Computed values

compound, symmetry, case, method, remark, result
Sc3Cu2Ag3, P-62m, -, DFT-PBEsol, doubtful, C33 113.8 GPa
LaTiNbO6, P-31c, -, DFT-PBEsol, -, C33 166.7 GPa; C44 52.75 GPa; polycrystalline Poisson's ratio ν (Hill average) 0.336; longitudinal sound speed in the polycrystalline material 6.473 km s⁻¹; vt (polycrystal) 3.218 km s⁻¹; Debye temperature ΘD from the average sound velocity 453.8 K
La4Zn2In, R-3m, -, DFT-r2SCAN, -, C33 80.67 GPa; C44 5.27 GPa; polycrystalline Poisson's ratio ν (Hill average) 0.384; longitudinal sound speed in the polycrystalline material 2.815 km s⁻¹; vt (polycrystal) 1.222 km s⁻¹; Debye temperature ΘD from the average sound velocity 132.6 K
Sc8HfP6, R-3, at 1.5 GPa, DFT-PBEsol, -, C33 81.94 GPa; C44 69.19 GPa; polycrystalline Poisson's ratio ν (Hill average) 0.258; longitudinal sound speed in the polycrystalline material 5.824 km s⁻¹; vt (polycrystal) 3.328 km s⁻¹; Debye temperature ΘD from the average sound velocity 410.1 K
Hf2Co3Si, P6_3/mmc, -, DFT-PBEsol, -, C33 379.2 GPa; C44 62.82 GPa; polycrystalline Poisson's ratio ν (Hill average) 0.295; longitudinal sound speed in the polycrystalline material 5.398 km s⁻¹; vt (polycrystal) 2.910 km s⁻¹; Debye temperature ΘD from the average sound velocity 409.3 K
RuTi4Al5, P4/mmm, -, DFT-r2SCAN, -, C33 158.7 GPa; C44 119.2 GPa; polycrystalline Poisson's ratio ν (Hill average) 0.248; longitudinal sound speed in the polycrystalline material 7.165 km s⁻¹; vt (polycrystal) 4.145 km s⁻¹; Debye temperature ΘD from the average sound velocity 547.6 K
Ta4InC2As, P-6m2, -, DFT-r2SCAN, -, C33 319.6 GPa; C44 144.0 GPa; polycrystalline Poisson's ratio ν (Hill average) 0.265; longitudinal sound speed in the polycrystalline material 5.134 km s⁻¹; vt (polycrystal) 2.904 km s⁻¹; Debye temperature ΘD from the average sound velocity 390.7 K
Ba5AgZn4, P4/mmm, -, DFT-PBEsol, -, C33 38.52 GPa; C44 18.61 GPa; polycrystalline Poisson's ratio ν (Hill average) 0.252; longitudinal sound speed in the polycrystalline material 2.857 km s⁻¹; vt (polycrystal) 1.645 km s⁻¹; Debye temperature ΘD from the average sound velocity 171.8 K
KBiHf2O6, R3, -, DFT-HSE06, -, C33 176.7 GPa; C44 75.12 GPa; vt (polycrystal) 3.046 km s⁻¹; Debye temperature ΘD from the average sound velocity 415.7 K
ZrMoSi, I4/mmm, -, DFT-r2SCAN, -, C33 332.5 GPa; C44 87.51 GPa; polycrystalline Poisson's ratio ν (Hill average) 0.371
CsLi2Cl3, P-4m2, -, DFT-PBEsol, -, C33 28.23 GPa; C44 14.72 GPa; polycrystalline Poisson's ratio ν (Hill average) 0.298; longitudinal sound speed in the polycrystalline material 3.604 km s⁻¹; vt (polycrystal) 1.932 km s⁻¹; Debye temperature ΘD from the average sound velocity 221.0 K
Sr4Zn, I4/mmm, -, DFT-HSE06, -, C33 26.86 GPa; C44 9.44 GPa; polycrystalline Poisson's ratio ν (Hill average) 0.223; longitudinal sound speed in the polycrystalline material 3.049 km s⁻¹; vt (polycrystal) 1.821 km s⁻¹; Debye temperature ΘD from the average sound velocity 167.5 K